First-principles data

GFN1-xTB (tight binding) gives Co4GeSi3 in P21 (+3.6% uniaxial strain along [010]) an E(ε) − E(0) of 5.061 meV atom⁻¹ and an axial stress under uniaxial loading (tensile positive) of 3.877 GPa.
DFT-PBEsol predicts that TiSiO4 (titanium orthosilicate) in #3 (+0.8% axial strain in the [010] direction) has an E(ε) − E(0) of -0.018 meV atom⁻¹ and an axial stress under uniaxial loading (tensile positive) of 0.248 GPa.
MACE-MPA-0 (machine-learned potential) predicts that CoAg3 in #187 ((0001) in-plane biaxial strain of -2%) has an E(ε) − E(0) of 9.767 meV atom⁻¹ and an average in-plane stress (tensile positive) of -5.091 GPa.
MACE-MPA-0 (machine-learned potential) gives CoTiO3 in R-3 (+1.5% biaxial strain in the (10-10) plane) an E(ε) − E(0) of 4.014 meV atom⁻¹ and an average in-plane stress (tensile positive) of 4.021 GPa.